{"formula": "a-InGaO (In:Ga = 2:1)", "case": "O atom (bonded to 3 In and 1 Ga; 3.26 Å from the defect) at interstitial H (charge +1; as a hydroxyl; nearest metals In at 2.3 Å, In at 2.6 Å, In at 2.7 Å, In at 2.7 Å and Ga at 3.0 Å)", "xc": "r2SCAN", "remark": "not checked against measurements; a learned potential made the glass; without the cell's charged background, about 0.2 eV higher per unit of positive charge; with the core hole its sign may differ", "initial-state O 1s core-level shift (CLS) from the mean O binding energy in the defect-free film [eV]": 0.11, "initial-state O 1s core-level shift (CLS) from the same atom's binding energy in the pristine structure [eV]": -0.20}
{"formula": "zinc-blende GaAs", "sg": "F-43m", "case": "Be on Ga's site next to interstitial H, charge 0, atom: As with 1 H at 1.53 Å and 3 Ga at 2.46 to 2.47 Å, 1.5 Å from the defect", "xc": "PBEsol ΔSCF on r²SCAN geometries", "remark": "such values missed their lab check; one k-point can split like atoms by about 0.3 eV", "As 3d BE shift vs. pristine crystal [eV]": 0.54}
{"formula": "zincblende CdTe", "sg": "No. 216", "case": "P_Cd center", "xc": "DD-RSH-CAM", "remark": "a lower state may be missing; a further charge may be stable", "highest stable defect charge state [e]": 1, "minimum stable charge q_min [e]": -1}
{"formula": "a-InZnO (In:Zn = 1:3)", "case": "O atom (bonded to 3 Zn; to 4 Zn without the defect; 2.17 Å from the defect) at an O vacancy (charge +2; the missing O was bonded to 4 Zn; nearest metals Zn at 1.9 Å, Zn at 2.1 Å, Zn at 2.4 Å, Zn at 2.9 Å and Zn at 2.9 Å)", "xc": "LAK on r²SCAN geometries", "remark": "such values missed their lab check; a learned potential made the glass", "¹⁷O NMR quadrupolar coupling parameter C_Q [MHz]": 3.37}
{"formula": "SiO2 (amorphous, low density)", "case": "reaction Si-O + NH3 → Si-NH2 + H-O of one molecule with one Si-O bond, at one 1.63 Å bond picked for a low transition state and for a low product, with the attacked Si bonded to 4 O, and the leaving O to 2 Si at an angle of 160° to the bond", "xc": "rev-vdW-DF2 on r²SCAN+rVV10 geometries", "remark": "not checked against measurements; the glass is a bond-switching model", "energy of the molecular precursor state relative to the gas-phase molecule plus the empty glass [eV]": -0.82}
{"formula": "gas-phase ligand-exchange reaction Al(CH3)2Cl + SiH2I2 → Al(CH3)ClI + SiH2ICH3", "xc": "transition-state theory with Eckart tunneling on PBE0-D3(BJ)//ωB97X-D3(BJ)", "remark": "not checked against measurements", "log10 of the high-pressure-limit rate constant (cm³ molecule⁻¹ s⁻¹) at 100 °C": -26.0, "log10 of the high-pressure-limit rate constant (cm³ molecule⁻¹ s⁻¹) at 200 °C": -23.8, "log10 of the high-pressure-limit rate constant (cm³ molecule⁻¹ s⁻¹) at 300 °C": -22.4, "log10 of the high-pressure-limit rate constant (cm³ molecule⁻¹ s⁻¹) at 400 °C": -21.3}
{"formula": "the reaction Ir(MeCp)(cod)* → Ir(cod)* + (MeCp)* on Ir(211)", "case": "cod: 1,5-cyclooctadiene", "xc": "harmonic transition-state theory on RPBE//rev-vdW-DF2", "remark": "an adsorbate's ring lies on the surface, and has nearly left its metal", "200 °C forward rate constant, log10(k/s⁻¹)": 10.1, "300 °C forward rate constant, log10(k/s⁻¹)": 10.6, "400 °C forward rate constant, log10(k/s⁻¹)": 10.9}
{"formula": "In-Ga-Zn oxide (amorphous, 2:3:1 metal atomic ratio)", "case": "O atom (bonded to 3 In and 1 Zn; 2.91 Å from the defect) at interstitial H (charge -1; as H on metal; nearest metals In at 1.9 Å, In at 2.0 Å, Ga at 2.7 Å, In at 3.1 Å and Zn at 3.2 Å)", "xc": "r2SCAN", "remark": "not checked against measurements; a learned potential made the glass; usually not the lowest form at this charge; includes a lasting rearrangement of the glass; without the cell's charged background, about 0.2 eV higher per unit of positive charge; with the core hole its sign may differ", "initial-state O 1s core-level shift (CLS) from the mean O binding energy in the defect-free film [eV]": -0.06, "initial-state O 1s core-level shift (CLS) from the same atom's binding energy in the pristine structure [eV]": -0.13}